Simulation summary

[rVV10] Pt2BiSe3 (R-3m), neutral Pt vacancy (6-fold site), 48-atom cell: density of states within about 0.4 eV of the Fermi level = 0.409 states/eV per atom
[r2SCAN+SOC] Ba2Cu4SnSb3 (P-4m2), point defect V_Sb^× (5-fold site), 30-atom cell: density of states within about 0.4 eV of the Fermi level = 0.351 states/eV per atom
[HSE06] HfTa2TiSe8, point defect P_Se (site 1 of 8) in a sheet, 1 in 32 (remark: doubtful: the cells may differ in a second way, such as a distortion that only some of them made, so their differences needn't come from the stated change): density of states within about 0.4 eV of the Fermi level = 0.208 states/eV per atom
[HSE03] LaCo4B (P6/mmm): density of states within about 0.4 eV of the Fermi level = 0.453 states/eV per atom, spin polarisation near the Fermi level = -29.09 %, largest spin moment on one atom = 2.139 μB
[r2SCAN+SOC] Y2RuPt3Ga4 (P-4m2), point defect V_Ru^×, 40-atom cell: density of states within about 0.4 eV of the Fermi level = 0.464 states/eV per atom
[r²SCAN] Ti2NbMo5 (I4/mmm), point defect Nb_Mo^× (next to 8 Mo), 32-atom cell: density of states within about 0.4 eV of the Fermi level = 1.017 states/eV per atom
[r2SCAN+SOC] PdCu2In (P4/mmm), neutral In vacancy, 32-atom cell: density of states within about 0.4 eV of the Fermi level = 0.321 states/eV per atom
[HSE06] Ta3NbTi2C6 (P3m1), point defect V_Ti^× (site 1 of 2), 48-atom cell: density of states within about 0.4 eV of the Fermi level = 0.221 states/eV per atom
[r²SCAN] RuCu3Al6 (P3m1), Fe substituting for Al (site 3 of 6), 1 in 24: density of states within about 0.4 eV of the Fermi level = 0.234 states/eV per atom, spin polarisation near the Fermi level = -2.39 %, net spin moment of the cell = 3.743 μB, largest spin moment on one atom = 3.259 μB
[PBEsol] ScRh2CoB (P4/mmm), point defect Sc_Co^×, 30-atom cell: density of states within about 0.4 eV of the Fermi level = 0.497 states/eV per atom, spin polarisation near the Fermi level = -24.51 %, net spin moment of the cell = 1.838 μB, largest spin moment on one atom = 0.493 μB
[r²SCAN] hexagonal Nb5Si3, point defect Sb_Si, 1 in 12: density of states within about 0.4 eV of the Fermi level = 0.569 states/eV per atom
[r²SCAN] Ta3NbCo12 (Cmmm), neutral Ta vacancy (site 2 of 2), 32-atom cell: density of states within about 0.4 eV of the Fermi level = 0.659 states/eV per atom, spin polarisation near the Fermi level = -82.69 %, net spin moment of the cell = 19.36 μB, largest spin moment on one atom = 1.356 μB
[r²SCAN] BaAgAl3 (I4mm), point defect V_Ba^×, 25-atom cell: density of states within about 0.4 eV of the Fermi level = 0.431 states/eV per atom
[r²SCAN] Mo3ReSe8 (Imm2), point defect As_Se (site 4 of 4), 1 in 16: density of states within about 0.4 eV of the Fermi level = 0.203 states/eV per atom
[rev-vdW-DF2] A15 V3Sb (Pm-3n), point defect Pb_Sb, 1 in 8: density of states within about 0.4 eV of the Fermi level = 0.949 states/eV per atom
[OFR2] W3MoGe2Si6 (C2/m): density of states within about 0.4 eV of the Fermi level = 0.143 states/eV per atom